Computed values

When Ti diffusion along the Σ11 (113)[1-10] symmetric tilt grain boundary in fcc Ir is calculated with r2SCAN (remark: this method missed its lab check), the segregation energy relative to the most stable site in bulk Ir (negative = favourable) is 0.01 eV.
When S diffusion along the coherent interface of Ir(111) with Ru(0001) (matched at 1:1 surface cells, rotated by 0°, Ru strained by 0.5% and 0.5%) is calculated with r2SCAN (remark: this method missed its lab check; an idealized interface), the segregation energy relative to the most stable site in bulk Ir (negative = favourable) is -0.24 eV.